SiTeS (P21/c) was studied in r2SCAN+D4, where its magnetic moment per atom equals 0.00 μ_B/atom.